Calculations on rhombohedral Bi₂Ge₃S₆ [R3m] with HSE06 yield a calculated energy gap of 0.00 eV. Calculations on La3CoInS7 [P63] with r2SCAN yield a conduction-band density-of-states effective mass of 7.7 m_e, an effective density of states in the conduction band at 300 K of 5.4e+20 cm^-3, a gap to the next-higher conduction band in the same spin channel of 0.20 eV, an effective hole mass of 8.0 m_e, a valence-band density-of-states effective mass of 4.5 m_e and an effective density of states at the valence band edge at 300 K of 2.4e+20 cm^-3. With r²SCAN+SOC, we obtain for orthorhombic C₇H₄N₂O₂ [P2₁2₁2₁] a spin splitting ΔEVB of 0.00 meV and a spin-splitting energy ΔE (CB) of 0.00 meV. Calculations on monoclinic Zn₂CoTa₂O₈ [C2/c] with r²SCAN+U yield a conduction-band effective mass at 24° from [101] of 2.7 m_e, a conduction-band effective mass at 35° from [101̄] of 4.0 m_e and an electron mass parallel to the b-axis of 10 m_e. Calculations on cubic Sr₂FeHfO₆ [Fm3̄m] with r²SCAN+U yield a calculated energy gap of 0.00 eV. Calculations on orthorhombic RhSb₂ [Pnnm] with r2SCAN yield a reflectance at 450 nm of 54 %, a reflectance at 550 nm of 47 %, a reflectance at 633 nm of 44 % and a reflectance at 650 nm of 44 %. With HSE06, we obtain for hexagonal Rb₂GdF₆ [P6̄2m] a calculated energy gap for one spin direction of 9.60 eV. Calculations on tetragonal ordered La₄As₂.₅P₀.₅ [I4̄] with r²SCAN+rVV10 yield a ΔHf of -1.55 eV atom⁻¹. With r2SCAN, we obtain for tetragonal Ba₂Au₄Ga₃Ge [P4̄m2] a mean atomic volume of 22.9 Å3/atom. Calculations on tetragonal Sc₄ZrRu [P4/mmm] with r2SCAN yield an EFG Vzz (Zr) of 3.27 ×10²¹ V/m², an EFG asymmetry (Zr) of 0.00, a Zr NQCC (absolute value) of 13.9 MHz, a highest pure quadrupole resonance frequency of zirconium of 4.18 MHz, an EFG Vzz (Ru) of 5.08 ×10²¹ V/m² and an EFG asymmetry (Ru) of 0.00. Calculations on monoclinic Hg₃OsF₆ [C2/m] with r²SCAN+rVV10 yield a 5d-projected electron count per Hg site in the occupied bands of 10, a band center ε_5d − EF of occupied Hg states of -7.11 eV, a 5d-projected electron count per Os site in the occupied bands of 5.0, a band center ε_5d − EF of occupied Os states of -5.78 eV, a 2p-projected electron count per F site in the occupied bands of 5.5 and a band center ε_2p − EF of occupied F states of -5.49 eV. With r²SCAN shifted to the HSE06 gap, we obtain for Fr2BeH4 [Pnma] a refractive index in the long-wavelength limit of 1.76, an electronic dielectric constant of 3.09, a real part of the complex refractive index at 589 nm of 1.79, a long-wavelength birefringence of 0.001, a double refraction for 589 nm light of 0.001 and an Abbe number of 29.